Simulation summary

| formula | symmetry | case | observed | theory | remark | result |
|---|---|---|---|---|---|---|
| MoGe | P2_13 | (001)-oriented surface, d_slab = 10.0 Å | - | DFT (PBE) | - | vacuum work function 4.22 eV |
| TaNb3O8 | Cmmm | - | - | DFT (PBEsol) | - | formation energy per atom -2.63 eV atom⁻¹ |
| HfZr2CN2 | Immm | (010)-oriented surface, d_slab = 9.2 Å | - | revPBE | - | calculated energy band gap 0.00 eV |
| Ag2GeO3 | Pmmn | (100)-oriented surface, d_slab = 9.1 Å | - | DFT (PBEsol) | - | mean nearest-neighbour (NN) spacing 1.883 Å; film thickness (nucleus to nucleus) 8.559 Å; minimum interatomic distance 1.681 Å |
| MgZn5Al4N8 | C2 | - | - | PET-OMAD-S+D3(BJ) (machine-learned potential) | - | formation energy per atom -0.65 eV atom⁻¹ |
| Ba3CaTi4O12 | Im-3m | - | - | DFT (r2SCAN) | - | volume per atom 12.4 Å^3/atom |
| PbSnBr4 | C2/m | - | - | rev-vdW-DF2 | - | volume per atom 34.9 Å^3/atom |
| zincblende CdSe | - | Cd-site Al (Al_Cd), substitution level 1/16 | undoped CdSe (zincblende, F-43m): band gap = 1.67 eV | RPBE | doubtful | calculated widest gap in the density of states around E_F 0.658 eV |